r2SCAN meta-GGA predicts that the (10-10) surface of BaMg2 (P63/mmc) (5.7 Å film) has a surface energy γ of 0.47 J m-2.
r2SCAN meta-GGA gives the (111) surface plane of Ra2Sn intermetallic (Fm-3m, No. 225) (9.8 Å thick) a surface energy γ of 0.30 J m-2.
HSE06 hybrid DFT predicts that the (100) surface plane of TaNi5 intermetallic (C2/m, No. 12) (11.4 Å thick) (remark: doubtful: it includes the strain energy of another functional's geometry) has a surface energy γ of 2.36 J m-2.
DFT (PBEsol) predicts that the (110) surface plane of WRu3CoSi5 (tungsten ruthenium cobalt silicide) (P4mm, No. 99) (4.1 Å thick) has a surface energy γ of 1.76 J m-2.
DFT (PBEsol) predicts that the (10-10) surface plane of Sc4PdCu2Ga intermetallic (R-3m, No. 166) (4.0 Å thick) has a surface energy γ of 1.57 J m-2.
HISS predicts that the (11-20) surface of Hf3C2 (R-3m) (8.2 Å film) (remark: doubtful: it includes the strain energy of another functional's geometry) has a surface energy γ of 3.09 J m-2.
DFT-LDA predicts that the (100) surface plane of Ca4PbTe5 (calcium lead telluride) (I4/mmm, No. 139) (6.7 Å thick) (remark: doubtful: it includes the strain energy of another functional's geometry) has a surface energy γ of 0.84 J m-2.
SevenNet-l3i5 (machine-learned potential) predicts that the (0001) surface of ZrCu3 (P63/mmc) (10.4 Å film) has a surface energy γ of 1.42 J m-2.